Simulation summary

triclinic Hf$_2$ZrTaSe$_2$Te$_6$ [P1]
functional: LAK
remark: doubtful: it includes the strain energy of another functional's geometry
excess enthalpy over a mechanical mixture of Cm HfZrSeTe$_3$ and Cm HfTaSeTe$_3$: 5.172 meV atom⁻¹